{"compound": "bare AlAs (110) surface", "system": "reaction SbH3(g) → SbH2* + H* (dissociative adsorption; SbH2 goes to the Al atom and H to the As atom) at two bonded surface atoms (bare Al and bare As), simulation box cross-sectional area: 1.36 nm2", "method": "RPBE//r²SCAN+rVV10", "remark": "not checked against measurements", "E(pre-reaction complex) − E(surface) − E(gas-phase reactant) [eV]": -0.18, "reaction energy ΔE (separated reactants → product) [eV]": 0.19, "ΔE from isolated reactants to the product in its lowest-energy configuration found [eV]": -0.43}
{"compound": "H-passivated Ge(100)-(2×1), each dimer atom bonded to one H", "system": "reaction Ge-H* + GaMe3 → Ge-GaMe2* + CH4 (ligand exchange on a hydrogen-ended surface), slab model with a 1.28 nm² lateral cell", "method": "ωB97M-V//r²SCAN+rVV10", "remark": "not checked against measurements", "adsorption energy before reaction, E(adsorbed) − E(separated) [eV]": -0.56, "energy of the separated products relative to the separated reactants [eV]": -1.07, "reaction energy from separated reactants to adsorbed products, before desorption [eV]": -1.24, "desorption energy of the gaseous product [eV]": 0.17}
{"compound": "(0001) face of beta-Si3N4 carrying 6.0 NH2 and 6.0 NH groups per square nanometer", "system": "etch step (*N)2(*NH)SiCl + HF(g) → (*N)2(*NH)SiF + HCl(g) (HF replacing Cl), simulation box with 1.50 nm² in-plane area", "method": "RPBE//r²SCAN+rVV10", "remark": "not checked against measurements", "E_ads = E(surface + reactant) − E(surface) − E(reactant) [eV]": -0.47}
{"compound": "H-terminated diamond(100)-(2×1) with one H per dimer atom", "system": "etch step (*C)2CH2 + H(g) → (*C)CH3 + *C• (H• breaking the C-C back bond; once the site has reacted with 1 H2), periodic surface cell, 1.01 nm² in area", "method": "r²SCAN+rVV10", "remark": "not checked against measurements", "E_ads of the reactant prior to reaction (more negative = stronger binding) [eV]": -0.09, "reaction energy relative to the separated reactants [eV]": -0.14}
{"compound": "fluorinated m-ZrO2(-111), F areal density 18.0 × 10¹⁴ cm⁻²", "system": "ligand transfer F* + Si(CH3)3(NMe2) → NMe2* + SiF(CH3)3, which hands NMe2 to a top Zr atom (originally bonded to 5 F and 3 O), periodic surface cell, 1.33 nm² in area", "method": "RPBE//r²SCAN+rVV10", "remark": "not checked against measurements; the starting site has a lower form; the surface is metastable, as it has a lower form", "E_ads of the reactant prior to reaction (more negative = stronger binding) [eV]": 0.49, "ΔE (separated reactants → separated products) [eV]": 0.08, "reaction energy from the separated reactants to the adsorbed products, before desorption [eV]": 0.31, "product desorption energy [eV]": -0.23, "reaction energy from the separated reactants to the separated products, in the surface's lowest form found [eV]": 0.05}
{"compound": "(100) facet of LiF", "system": "ligand transfer F* + Htfac → tfac* + HF (tfac = trifluoroacetylacetonate), which hands tfac to a top Li atom (originally bonded to 5 F), periodic surface cell, 1.18 nm² in area", "method": "HSE06-D3(BJ)//r²SCAN+rVV10", "remark": "not checked against measurements", "E_ads of the reactant prior to reaction (more negative = stronger binding) [eV]": -0.78, "reaction energy from the separated reactants to the adsorbed products, before desorption [eV]": 0.95}
{"compound": "hydroxylated α-cristobalite SiO2(101) with 4.9 single silanols per nm²", "system": "reaction O-SiMe2(OMe)* + O3 → O-SiMe(OMe)(OOOMe)* (oxidant's insertion; following O-H* + SiMe2(OMe)2 → O-SiMe2(OMe)* + MeOH; the grafted Si is bonded to one O of the surface), slab model with a 1.63 nm² lateral cell", "method": "HSE06-D3(BJ)//r²SCAN+rVV10", "remark": "not checked against measurements", "adsorption energy before reaction, E(adsorbed) − E(separated) [eV]": -0.23, "reaction energy from separated reactants to product [eV]": -2.99}
{"compound": "(0001) facet of LaF3", "system": "ligand transfer F* + TiCl4 → Cl* + TiFCl3, which hands Cl to a top La atom (originally bonded to 9 F; already with 2 Cl in place of as many F), periodic surface cell, 1.33 nm² in area", "method": "HSE06-D3(BJ)//r²SCAN+rVV10", "remark": "not checked against measurements", "E_ads of the reactant prior to reaction (more negative = stronger binding) [eV]": -1.41}
{"compound": "AlN (10-10) surface, otherwise clean", "system": "reaction SiH4(g) + NH2* → NH(SiH3)* + H2(g) (exchange with a surface group; the two bonds swap partners) at a surface Al atom, neighbouring N site occupied by H, cell area 1.23 nm²", "method": "HSE06-D3(BJ)//r²SCAN+rVV10", "remark": "not checked against measurements", "adsorption energy before reaction, E(adsorbed) − E(separated) [eV]": -0.82}
{"compound": "Si0.5Ge0.5(100)(2×1)-H with all dimer atoms singly H-terminated", "system": "reaction Si-H* + Si2Cl6 → Si-Si(SiCl3)Cl2* + HCl (ligand exchange on a hydrogen-ended surface; SiCl3 = trichlorosilyl), slab model with a 1.22 nm² lateral cell", "method": "rev-vdW-DF2//r²SCAN+rVV10", "remark": "not checked against measurements; one random arrangement of the alloy", "adsorption energy before reaction, E(adsorbed) − E(separated) [eV]": -0.45, "energy of the separated products relative to the separated reactants [eV]": 0.29, "reaction energy ΔE, separated reactants → separated products, at the most favorable site found [eV]": 0.19, "reaction energy from separated reactants to adsorbed products, before desorption [eV]": 0.28, "desorption energy of the gaseous product [eV]": 0.01}
{"compound": "H/Si(110) at a coverage of one H on every top-layer Si atom", "system": "etch step (*Si)(*SiH)2Si(CH3) + HCl(g) → (*Si)(*SiH)SiCl(CH3) + *SiH2 (HCl breaking the Si-Si chain bond), simulation box with 1.25 nm² in-plane area", "method": "HSE06-D3(BJ)//r²SCAN+rVV10", "remark": "not checked against measurements", "E_ads = E(surface + reactant) − E(surface) − E(reactant) [eV]": -0.20, "product energy relative to the separated reactants [eV]": 1.32, "net energy change from non-interacting reactants to product at the preferred site among those tested [eV]": 0.81}
{"compound": "fluorinated α-Al2O3(0001), θ(F) = 10.2 nm⁻²", "system": "ligand transfer F* + Sn(acac)2 → acac* + SnF(acac), which hands acac to a top Al atom (originally bonded to 2 O and 2 F), periodic surface cell, 1.37 nm² in area", "method": "rev-vdW-DF2//r²SCAN+rVV10", "remark": "not checked against measurements; the starting site has a lower form", "E_ads of the reactant prior to reaction (more negative = stronger binding) [eV]": -0.37, "ΔE (separated reactants → separated products) [eV]": -1.26, "reaction energy from the separated reactants to the adsorbed products, before desorption [eV]": -2.05, "product desorption energy [eV]": 0.78}